DFT results

Sn4S7Se in R3m by HSE06@PBE => calculated E_gap 1.71 eV